compound  space group  system  method  remark  energy relative to the P3m1 order with 6% unlike pairs [meV/atom]
ordered MoSe1.5Te0.5  P3m1  P3m1 order with 15% unlike pairs  DFT-LDA  doubtful: it includes the strain energy of another functional's geometry  -0.041
WMoN2  P3m1  P3m1 order with 12% unlike pairs  PET-OMat-S (machine-learned potential)  -  20.80